Simulation summary

Compound & Symmetry & Case & Method & Remark & Result \\
\hline
rhombohedral DyOF & - & fluorine-site vacancy, in the growth that favours it most & r2SCAN with HSE06 band edges & further charges may be stable & formation energy with Fermi level at valence band top (charge 0) 0.61 eV \\
In$_{4}$IrCa & No. 51 & - & r2SCAN + SOC & The undoped crystal's own electrons and holes change the coefficient by 10 μV/K or more up to 10²¹ per cm³ at 300 K, up to 10²¹ at 600 K and up to 10²¹ at 900 K, and the second set's often at heavier doping and lower temperature too. Those values hang on the overlap, and on giving electrons and holes the same relaxation time. HSE06 gives these bands no gap & undoped Seebeck coefficient (300 K) 1 μV/K; undoped Seebeck coefficient (600 K) 3 μV/K; undoped Seebeck coefficient (900 K) 5 μV/K \\
Rh$_{5}$RuNi$_{2}$ & No. 139 & - & r2SCAN + SOC & - & orbital moments (spins along c, Ru) 0.052 μB; orbital moments (spins along a, Ni) 0.056 μB; orbital moments (spins along a, Ru) 0.063 μB \\
Fe2VGa & Fm-3m & - & r2SCAN & - & Curie Weiss temperature -108 K \\
Nb$_{6}$LuCl$_{18}$ & No. 148 & - & r2SCAN+rVV10 & - & energy above hull 0.0 meV/atom; cohesive energy 4.54 eV/atom \\
Al$_{3}$Ir$_{2}$NiHfSc$_{2}$ & No. 38 & - & r2SCAN & - & field gradient Vzz (Hf) 13.0 ×10²¹ V/m²; field gradient's asymmetry (Hf) 0.84 \\
CsCr4VSe8 & P-1 & - & r2SCAN & - & energy of formation -0.98 eV/atom \\
ordered In$_{0.75}$Al$_{0.25}$Sb & No. 121 & antimony self-interstitial & HSE06 & - & transition level above valence band (+1/0) 0.63 eV; transition level below conduction band (+1/0) 0.20 eV \\
IrTi$_{2}$B$_{2}$ & No. 127 & - & r2SCAN & - & quadrupole coupling size (Ir) 422 MHz; highest NQR line (Ir) 211 MHz; field gradient's asymmetry (B) 0.76 \\
InBiBa$_{2}$Se$_{5}$ & No. 36 & - & r2SCAN + SOC & - & undoped conductivity over relaxation time (600 K) 1.4e-05 ×10¹⁸ per Ω m s \\
Zn$_{2}$DyCeAs$_{2}$O$_{2}$ & No. 99 & - & r2SCAN & 4f levels left out & energy above hull 7 meV/atom \\
CuPd$_{2}$Ni$_{8}$ & No. 2 & - & r2SCAN + SOC & - & orbital moments (spins along [0.77 0.75 1], Pd) 0.021 μB; orbital moments (spins along [1 0.61 −0.56], Pd) 0.021 μB \\
Pd$_{3}$IrY$_{2}$Ge$_{4}$ & No. 115 & - & r2SCAN & - & field gradient Vzz (Ir) -9.97 ×10²¹ V/m²; field gradient's asymmetry (Ir) 0.00; quadrupole coupling size (Ir) 197 MHz; highest NQR line (Ir) 98.3 MHz \\
Sb$_{8}$Te$_{9}$ & No. 166 & p-type carriers & HSE06 + SOC & - & Seebeck coefficient at 600 K (doping 1e+18 per cm³) 7 μV/K \\
Ga$_{3}$Ru$_{4}$Fe & No. 139 & - & r2SCAN + SOC & - & magnetic anisotropy constant 0.029 MJ/m³; magnetic anisotropy energy 0.019 meV per magnetic atom \\
Ca$_{3}$CoC$_{3}$N$_{3}$ & No. 176 & at 300 K & r2SCAN & - & lattice thermal conductivity 2.6 W/(m K); isotopically pure lattice thermal conductivity 2.7 W/(m K); lattice thermal conductivity in 100 nm grains 2.1 W/(m K); lattice thermal diffusivity 1.3 mm²/s; heat capacity weighted anharmonic linewidth percent of frequency 2.6 \\
AlFeMn$_{2}$O$_{6}$ & No. 1 & - & r2SCAN & - & Curie temperature 262 K; mean field temperature 443 K; Curie Weiss temperature -384 K; magnon bandwidth 61 meV; spin wave stiffness 238 meV Å²; exchange stiffness 2.9 pJ/m \\
In$_{3}$Au$_{2}$CuY$_{2}$Ca & No. 38 & - & r2SCAN & - & quadrupole coupling size (Au) 319 MHz; highest NQR line (Au) 161 MHz \\
OsRaF$_{6}$ & No. 166 & - & r2SCAN & - & field gradient Vzz (Os) -51.1 ×10²¹ V/m²; field gradient's asymmetry (Os) 0.00; quadrupole coupling size (Os) 1063 MHz; highest NQR line (Os) 531 MHz \\
GaCo$_{4}$Fe$_{3}$ & No. 123 & - & r2SCAN + SOC & - & magnetic anisotropy constant -0.10 MJ/m³; magnetic anisotropy energy -0.0084 meV per magnetic atom \\
PtNa$_{2}$Se$_{2}$ & No. 36 & calcium substitutional on sodium, site 4a at 0 0.06 0 & HSE06 & further charges may be stable & transition level above valence band (+1/-1) 1.67 eV; transition level below conduction band (+1/-1) 0.16 eV \\
Os$_{2}$MgSr$_{3}$O$_{9}$ & No. 164 & - & r2SCAN + SOC & - & orbital moments (spins along c, Os) -0.077 μB; orbital moments (spins along a, Os) -0.074 μB \\
wurtzite ZnO & P63mc & V on Zn's site & r2SCAN with HSE06 band edges & further charges may be stable & transition level above valence band (+3/+2) 1.15 eV; transition level below conduction band (+2/+1) 0.81 eV \\
Sn$_{2}$Al$_{2}$PdIrY$_{3}$ & No. 38 & - & r2SCAN & - & field gradient Vzz (Ir) 27.4 ×10²¹ V/m²; field gradient's asymmetry (Ir) 0.36; quadrupole coupling size (Ir) 541 MHz; highest NQR line (Ir) 276 MHz; field gradient Vzz (Pd) 0.98 ×10²¹ V/m²; field gradient's asymmetry (Pd) 0.83 \\
monoclinic HfO$_{2}$ & - & manganese substitutional on hafnium, in the growth that favours it most & r2SCAN with HSE06 band edges & - & formation energy with Fermi level at valence band top (charge +3) 0.69 eV \\
CsInP2O7 & P21/c & at 300 K & r2SCAN & - & median free path (heat carriers) 3.1 nm; median lifetime (heat carriers) 2.4 ps \\
rhombohedral perovskite AlLaO$_{3}$ & - & aluminum–oxygen divacancy & HSE06 & the host may rearrange around v_Al–v_O(+2); the host may rearrange around v_Al–v_O(+1); a level of v_Al–v_O may be missing & transition level above valence band (+2/+1) 0.94 eV; transition level below conduction band (+2/+1) 4.52 eV \\
Zr(C$_{2}$O$_{4}$)(OH)$_{2}$ & No. 15 & at 300 K & r2SCAN & - & lattice thermal conductivity (a) 9.0 W/(m K); lattice thermal conductivity (b) 2.7 W/(m K); lattice thermal conductivity (c) 6.3 W/(m K) \\
IrAg$_{2}$BaBr$_{8}$ & No. 2 & iridium-193 Mössbauer spectra & r2SCAN+rVV10 & - & quadrupole splitting (Ir) -1.19 mm/s; field gradient Vzz (Ir) -7.32 ×10²¹ V/m²; field gradient's asymmetry (Ir) 0.56 \\
GeNbSe4 & P21 & - & r2SCAN+rVV10 & - & energy of formation -0.60 eV/atom \\
behoite (BeO$_{2}$H$_{2}$) & - & at 300 K & r2SCAN & - & four phonon percent of heat carrying phonons scattering 4; tunnelling percent of conductivity 3 \\
GeSi3 & P-4m2 & interstitial H & HSE06 & - & transition level above valence band (+1/-1) 0.57 eV; transition level below conduction band (+1/-1) 0.36 eV \\